Computed values

Zn3InAlO6 in R3m was studied in HSE06 hybrid DFT, where its calculated band gap Eg equals 3.10 eV.

ZnAlAsSe in R3m was studied in HSE06 hybrid DFT, where its calculated band gap Eg equals 2.47 eV.

Within HSE06 hybrid DFT, Hg3W2O9 in P21/m is found to have a calculated band gap Eg of 3.52 eV.

Sr2PtAs2 in C2/m was studied in r2SCAN meta-GGA, where its calculated band gap Eg equals 0.00 eV.

Within HSE06 hybrid DFT, RbUI6 in R-3 is found to have a calculated band gap Eg of 1.85 eV.

Within GW (G0W0@r2SCAN), ε-vanadyl phosphate in Cc is found to have a calculated band gap Eg of 3.74 eV.

Ag2Cr2O7 in P-1 was studied in HSE06 hybrid DFT, where its calculated band gap Eg equals 2.45 eV.

Ag2SiTe2S in Cmc21 was studied in HSE06 hybrid DFT, where its calculated band gap Eg equals 1.26 eV.

Be2SnSiAs4 in I-4 was studied in G0W0 with spin-orbit coupling, where its calculated band gap Eg equals 1.43 eV.

Within r2SCAN+U, ScV2O6 in Pc is found to have a calculated band gap Eg of 0.78 eV.

Within HSE06 hybrid DFT, KNa3WO5 in C2/m is found to have a calculated band gap Eg of 5.37 eV.

Within HSE06 hybrid DFT, AgCuInGaTe4 in I-4 is found to have a calculated band gap Eg of 1.05 eV.